Lu8AsP3Sb4 (I4/mmm), in the Sc8AsP3Sb4 lattice
functional: PBEsol
theoretical band gap: 0.00 eV

Ni3Ir4 (I4/mmm)
functional: LDA
theoretical band gap: 0.00 eV